Simulation summary

Gd2SnI2 (space group P-3m1)
functional: r²SCAN+rVV10
shortest Gd–Sn bond length: 3.07 Å
shortest Gd–I bond length: 3.19 Å

Ta3Mo3N4 (space group P4mm)
functional: DFT-r2SCAN
shortest Mo–N bond length: 2.13 Å
shortest Ta–N bond length: 2.17 Å

Sr2Au (space group C2/m)
functional: r²SCAN+rVV10
Au–Au nearest-neighbor distance: 3.05 Å
shortest Sr–Au bond length: 3.18 Å

Ti2Mo2C3 (space group C2/m)
functional: DFT-r2SCAN
shortest Mo–C bond length: 2.09 Å
shortest Ti–C bond length: 2.10 Å

Ag3PO4 (space group P-43n)
functional: DFT-r2SCAN
shortest P–O bond length: 1.55 Å
shortest Ag–O bond length: 2.38 Å

C12H9Ag3As2N2O12 (space group P-1)
functional: r²SCAN+rVV10
shortest Ag–O bond length: 2.19 Å

Ge4SeS3 (space group P-1)
functional: r²SCAN+rVV10
shortest Ge–S bond length: 2.41 Å
shortest Ge–Se bond length: 2.54 Å

CuGePSe (space group R3m)
functional: DFT-r2SCAN
shortest Cu–P bond length: 2.20 Å
shortest Ge–Se bond length: 2.36 Å

Sr2SiS4 (space group P21/m)
functional: DFT-r2SCAN
shortest Si–S bond length: 2.12 Å
shortest Sr–S bond length: 2.95 Å

Tl2Cu(SeO4)2·6H2O Tutton's salt
functional: DFT-r2SCAN
shortest H–O bond length: 0.98 Å
shortest Se–O bond length: 1.64 Å
shortest Cu–O bond length: 1.95 Å
shortest Tl–O bond length: 2.86 Å

In6S7 (space group P21/m)
functional: DFT-r2SCAN
shortest In–S bond length: 2.53 Å

CaMgBr4 (space group C2/m)
functional: r²SCAN+rVV10
shortest Mg–Br bond length: 2.67 Å
shortest Ca–Br bond length: 2.86 Å

weberite-type Ag2NiGaF7
functional: r²SCAN+U
shortest Ga–F bond length: 1.88 Å
shortest Ni–F bond length: 1.98 Å
shortest Ag–F bond length: 2.37 Å

MgCd3Te4 (space group I-42m)
functional: r²SCAN+rVV10
shortest Mg–Te bond length: 2.78 Å
shortest Cd–Te bond length: 2.82 Å

BaV13O18 (space group P1)
functional: r²SCAN+U
shortest V–O bond length: 1.96 Å
shortest Ba–O bond length: 2.93 Å

Sr2NiScPO3 (space group P4/nmm)
functional: DFT-r2SCAN
shortest Sc–O bond length: 1.98 Å
shortest Ni–P bond length: 2.26 Å
shortest Sr–O bond length: 2.41 Å

Ag2InGaS4 (space group I-4)
functional: DFT-r2SCAN
shortest Ga–S bond length: 2.29 Å
shortest In–S bond length: 2.48 Å
shortest Ag–S bond length: 2.55 Å

InTe (space group C2/m)
functional: r²SCAN+rVV10
In–In nearest-neighbor distance: 2.77 Å
shortest In–Te bond length: 2.83 Å

HfNbC2 (space group R-3m)
functional: DFT-r2SCAN
shortest Nb–C bond length: 2.26 Å
shortest Hf–C bond length: 2.30 Å

Ba2TmCu3O6 (space group P4/mmm)
functional: DFT-r2SCAN
shortest Cu–O bond length: 1.80 Å
shortest Tm–O bond length: 2.37 Å
shortest Ba–O bond length: 2.76 Å

MgZn2V3O8 (space group C2/m)
functional: r²SCAN+U
shortest V–O bond length: 1.94 Å
shortest Zn–O bond length: 1.94 Å
shortest Mg–O bond length: 2.04 Å

Al2Se3 (space group P3m1)
functional: r²SCAN+rVV10
shortest Al–Se bond length: 2.33 Å

Chevrel-phase BaMo6S8
functional: DFT-r2SCAN
shortest Mo–S bond length: 2.39 Å
shortest Ba–S bond length: 2.99 Å

Sr2Cu2CoO2S2 (space group I4/mmm)
functional: DFT-r2SCAN
shortest Co–O bond length: 1.97 Å
shortest Cu–S bond length: 2.41 Å
shortest Sr–O bond length: 2.59 Å